intermetallic Sc₂ZnGa [No. 123], tin on the gallium site, 1 in 8
functional: SOGGA
remark: doubtful: it includes the strain energy of another functional's geometry
substitution energy: 0.00 eV

intermetallic ThNiAl [No. 189]
functional: MACE-MPA-0 (machine-learned potential)
volume: 19.4 Å^3/atom

intermetallic YSc₂Al [No. 99]
functional: PET-OMat-S (machine-learned potential)
frequency of the lowest Γ-point optical mode (negative values denote imaginary frequencies): 118.1 cm-1

niobium tungsten chloride NbWCl₈ [No. 5]
functional: LDA
remark: doubtful: it includes the strain energy of another functional's geometry
ΔEf: -1.32 eV per atom

TaNb2WS2O6 [Cm]
functional: r2SCAN+D3(BJ)
volume: 14.4 Å^3/atom

SnGeSSe3 [C2/m]
functional: HISS
calculated width of the largest electronic gap close to EF: 0.833 eV
calculated electronic gap between occupied and empty levels: 0.833 eV

barium palladium telluride BaPdTe, (110)-oriented film, about 11 Å thick (on the ordered crystal's own axes), with Sr for the outermost Ba
functional: LDA
IP: 3.68 eV

intermetallic Ru₂Al₃ [No. 139]
functional: GGA-PBEsol
length of lattice vector a: 3.073 Å
lattice parameter c: 14.26 Å

intermetallic Ti₄Ag₂Al₉Fe [No. 8], far pair
functional: GGA-PBEsol
average DOS within approximately ±0.4 eV of the Fermi level: 0.543 states/eV per atom
spin polarisation of the electronic states near the Fermi level: -10.63 %
cell spin magnetic moment: 3.572 μB
largest on-site spin moment: 2.035 μB

Ti5IrGa2 [I4/mmm], Al substituting for Ga, 25% Al
functional: r²SCAN
length of lattice vector a: 4.539 Å
lattice parameter c: 12.07 Å
average nearest-neighbor distance at the 14-coordinate dopant site: 2.920 Å
relative variation of the volume per atom: 0.451 %

A15 Nb₃Au, iridium on the niobium site, 1 in 24
functional: GGA-PBEsol
average DOS within approximately ±0.4 eV of the Fermi level: 1.088 states/eV per atom

intermetallic BaAgBi (100) surface [No. 129], 7.5 Å film
functional: HISS+SOC
calculated electronic band gap: 0.57 eV